Calculated properties

- rhombohedral K₂NiH₇ (#166): GGA-PBE ΔEf -0.2 eV per atom
- trigonal SnMoN₂S (#156): r²SCAN ΔEf -0.2 eV per atom
- tetragonal MnFeAsO₆ (#113): r²SCAN+U ΔEf -1.6 eV per atom
- rhombohedral Na₄Hg₃Ge (#166): r²SCAN ΔEf -0.2 eV per atom
- Rb2HgS2 (Ibam): r²SCAN ΔEf -1.0 eV per atom
- Ca3Mg5Si4 (Pm): r²SCAN ΔEf -0.4 eV per atom
- hexagonal Ni₆Ge₂Si (#189): r²SCAN ΔEf -0.4 eV per atom
- MgSn7 (Fm-3m): GGA-PBE ΔEf 0.0 eV per atom
- FePdO4 (Cmmm): r²SCAN ΔEf -0.9 eV per atom
- Na2TiWO4 (Pmma): r²SCAN ΔEf -2.3 eV per atom
- rhombohedral BaRhO₃ (#167): r²SCAN ΔEf -1.8 eV per atom
- YWB4 (Pbam): r²SCAN ΔEf -0.6 eV per atom